DFT results

We ran PBEsol+DMFT on a (0001) film of Ir4Co (about 11 Å thick ({111} on the underlying cubic axes), with Ru for the outermost Ir) and found that its calculated band-gap energy is 0.00 eV.
We ran r²SCAN on the (100) surface of Ag2Sn (space group I4/mmm) (3.6 Å film) and found that its calculated band-gap energy is 0.00 eV.
When HfTi3Mn2 (space group P4/mmm) is calculated with HSE06, the calculated band-gap energy is 0.00 eV.
We ran r²SCAN on the (110) surface plane of AgCu2 (space group I4/mmm) (film thickness 9.6 Å) and found that its calculated band-gap energy is 0.00 eV.